compound & symmetry & case & measured & theory & remark & result \\
\hline
trigonal BiGaSeO$_{6}$ & P312, #149 & constrained to the BiGaTeO$_{6}$ lattice & - & r²SCAN & - & hole mass (harmonic mean over directions) 0.611 m_e; shear modulus (Hill average) 60.97 GPa; Young's modulus (Hill average) 155.7 GPa; elastic constant C11 232.5 GPa; elastic constant C12 97.85 GPa; elastic constant C13 61.44 GPa \\
cubic Sr$_{3}$SnS & Pm-3m, #221 & - & - & GAM & - & bulk modulus 28 GPa \\
rhombohedral Pb$_{3}$MgSe$_{4}$ & R-3m, #166 & +1.5% axial strain in the [1-100] direction & - & TASK & - & calculated smallest direct gap 1.635 eV \\
orthorhombic TiTaNb$_{3}$ & Fmm2, #42 & - & - & MACE-MPA-0 (machine-learned potential) & - & bulk modulus 148 GPa \\
ReTa$_{4}$Se$_{10}$ & Cm & - & - & r²SCAN+rVV10 & - & density of states within about 0.4 eV of the Fermi level 0.397 states/eV per atom \\
trigonal Zn$_{3}$SiS$_{2}$F$_{6}$ & P-3m1, #164 & - & - & SevenNet-l3i5+D3(BJ) (machine-learned potential) & - & volume 16.6 Å³/atom \\
Sn4HfZr3S12 & Pm & - & - & B1WC & - & calculated band gap 1.89 eV \\
cubic Ir$_{2}$VAl & Fm-3m, #225 & - & - & r²SCAN+SOC & - & density of states within about 0.2 eV of the Fermi level 0.930 states/eV per atom; largest spin moment on one atom 1.565 μB; largest orbital moment on one atom, in size 0.046 μB \\
G-phase MnAl$_{12}$ & - & (001) in-plane biaxial strain of -1.5% & - & rMS-RPBEl & - & volume 15.7 Å³/atom \\
tetragonal RhAg$_{3}$Cu$_{4}$ & I4/mmm, #139 & - & - & PBEsol & - & elastic constant C33 159.9 GPa; elastic constant C44 96.82 GPa; Poisson's ratio (Hill average) 0.377; longitudinal speed of sound in a polycrystal 4.513 km/s; transverse speed of sound in a polycrystal 2.005 km/s; elastic Debye temperature 282.1 K \\
monoclinic AgCu$_{2}$S$_{2}$O$_{10}$ & C2/m, #12 & - & - & PBEsol & - & volume 12.1 Å³/atom \\
orthorhombic TlVF$_{8}$ & Amm2, #38 & -1% axial strain in the [001] direction & - & M06-SX & - & calculated smallest direct gap 4.726 eV \\
rhombohedral YTlB$_{2}$O$_{6}$ & R-3, #148 & - & - & r²SCAN & - & mean electron mass 0.80 m_e \\
C5H10CdN4O4S2 & P212121 & at 4 GPa & - & PBEsol+D3(BJ) & - & calculated smallest direct gap 3.471 eV \\
tetragonal HfPd$_{8}$ & I4/mmm, #139 & - & - & HSE06 & - & elastic constant C33 203.7 GPa; elastic constant C44 87.21 GPa; Poisson's ratio (Hill average) 0.377; longitudinal speed of sound in a polycrystal 4.367 km/s; transverse speed of sound in a polycrystal 1.938 km/s; elastic Debye temperature 261.9 K \\
UAs & Pm-3m & - & - & r²SCAN & - & density of states within about 0.2 eV of the Fermi level 0.627 states/eV per atom; mean Fermi velocity 1.647 10⁵ m/s; spin polarisation near the Fermi level 90.29 %; shear modulus (Hill average) 37.96 GPa; Young's modulus (Hill average) 101.3 GPa; elastic constant C11 189.6 GPa \\
tetragonal Ru$_{6}$CoNi$_{3}$ & P4mm, #99 & - & - & PBEsol & doubtful & net moment 0.09 μB/atom \\
cubic Pt$_{7}$Co & Fm-3m, #225 & constrained to the Ru$_{7}$Co lattice & - & HSE06 & - & density of states within about 0.2 eV of the Fermi level 0.465 states/eV per atom; spin polarisation near the Fermi level -0.37 %; largest spin moment on one atom 2.404 μB \\
Bi2SO5 & P1 & - & - & HSE06 & - & calculated band gap 3.26 eV \\
tetragonal V$_{2}$MnPd$_{9}$ & P4/mmm, #123 & - & - & LDA & - & net moment 0.47 μB/atom \\
La3RhS2 & I4/mmm & - & - & TM & doubtful & density of states within about 0.2 eV of the Fermi level 0.805 states/eV per atom \\
orthorhombic CaCoNiSi$_{2}$ & Imma, #74 & - & - & HSE06 & doubtful: it includes the strain energy of another functional's geometry & energy of formation -0.50 eV/atom \\
tetragonal ScMn$_{2}$Ga$_{4}$ & I4/mmm, #139 & - & - & PBEsol & - & bulk modulus 118 GPa \\
perovskite potassium metatantalate & - & initialized in Pm-3m symmetry & Poisson's ratio 0.27, Debye temperature 311 K (single crystal) & r²SCAN & - & Poisson's ratio (Hill average) 0.236; longitudinal speed of sound in a polycrystal 7.480 km/s; transverse speed of sound in a polycrystal 4.399 km/s; elastic Debye temperature 621.2 K \\
hexagonal BaMgSi & P6$_{3}$/mmc, #194 & - & - & HSE06 & - & density of states within about 0.2 eV of the Fermi level 0.025 states/eV per atom \\
monoclinic TaCo$_{5}$ & C2/m, #12 & - & - & r²SCAN+rVV10 & - & net moment 1.11 μB/atom \\
tetragonal PbMgSeTe & P4mm, #99 & - & - & PET-OMat-S (machine-learned potential) & - & volume 29.6 Å³/atom \\
FeIr2Al4 & I4/mmm & - & - & HSE06 & doubtful: it includes the strain energy of another functional's geometry & energy of formation -0.62 eV/atom \\
tetragonal Rb$_{2}$CaMgSb$_{2}$ & P-4m2, #115 & constrained to the Rb$_{2}$CaMgBi$_{2}$ lattice & - & LDA (VWN) & - & mean electron mass 0.13 m_e \\
LiCuZnHfS4 & P222 & +2% uniaxial strain along [010], other dimensions held & - & TPSS & - & hole mass (harmonic mean over directions) 1.457 m_e \\
tetragonal GdAgOTe & P4/nmm, #129 & - & - & rMS-RPBEl & - & largest spin moment on one atom 6.807 μB \\
rhombohedral NaBrF$_{6}$ & R-3m, #166 & - & - & LDA & doubtful & mean electron mass 2.27 m_e \\